DFT results

Q: What does GGA-PBEsol give for Mg2B (P-3m1)?
A: The resistivity times mean free path, ρλ (in the basal plane) is 11.18 10⁻¹⁶ Ω m², the resistivity times mean free path, ρλ (along c) is 15.21 10⁻¹⁶ Ω m², the Poisson's ratio (Hill average) is 0.250, the longitudinal speed of sound in a polycrystal is 7.547 km/s, the transverse speed of sound in a polycrystal is 4.358 km/s and the elastic Debye temperature is 574.8 K.

Task: estimate the SevenNet-0 (machine-learned potential) result for BaAu2Sn (R-3m).
Answer: shear modulus (Hill average) 15.23 GPa, Young's modulus (Hill average) 41.65 GPa, elastic constant C11 77.08 GPa, elastic constant C12 48.18 GPa, elastic constant C13 41.58 GPa and elastic constant C33 61.77 GPa

Task: estimate the GGA-PBEsol result for ScPtCu2 (P4/mmm) (under 10 GPa).
Answer: lowest optical phonon at the zone centre (negative if imaginary) 147.2 cm⁻¹

Task: estimate the PET-OMat-S (machine-learned potential) result for VIrPb (F-43m).
Answer: shear modulus (Hill average) 8.03 GPa, Young's modulus (Hill average) 23.69 GPa, elastic constant C11 194.2 GPa, elastic constant C12 140.0 GPa, elastic constant C44 2.41 GPa and Poisson's ratio (Hill average) 0.475

Task: estimate the HSE result for TaRuCoMg (F-43m) (in the unit cell of TaRuCoZn).
Answer: calculated band gap 0.00 eV

Task: estimate the HSE result for Mo2Ge (I4/mcm).
Answer: calculated band gap 0.00 eV

Q: What does GGA-PBEsol give for Co4Al5Si3 (P-43m)?
A: The density of states within about 0.4 eV of the Fermi level is 0.630 states/eV per atom, the shear modulus (Hill average) is 56.92 GPa, the Young's modulus (Hill average) is 151.4 GPa, the highest zone-centre vibration of the computed cell is 366.7 cm⁻¹, the energy of mixing from CoSi2 and CoAl2 in the Fm-3m structure is -19.91 meV/atom and the Poisson's ratio (Hill average) is 0.330.

Q: What does HSE give for Cd2STe (Pmn21) (under 0.5 GPa)?
A: The lattice constant a is 4.382 Å, the lattice constant b is 8.809 Å, the lattice constant c is 6.154 Å, the density is 5.376 g/cm³, the mean distance to the nearest neighbour is 2.612 Å and the shortest distance from Cd to its first shell of neighbours is 2.541 Å.

Task: estimate the GGA-PBEsol result for BaPt4O8 (R-3m) (remark: doubtful: a missing or small moment may come from starting with too little spin, or none).
Answer: density of states within about 0.4 eV of the Fermi level 0.709 states/eV per atom

Q: What does r²SCAN give for WSTe (F-43m) (in the unit cell of SnSTe) (remark: without LO-TO splitting)?
A: The highest zone-center phonon frequency is 403 cm⁻¹.

Q: What does r²SCAN give for Ba2SrAl2As4 (C2/m)?
A: The bulk modulus is 40 GPa.

Q: What does LDA give for RhAl5 (I4/mcm)?
A: The density of states within about 0.4 eV of the Fermi level is 0.334 states/eV per atom.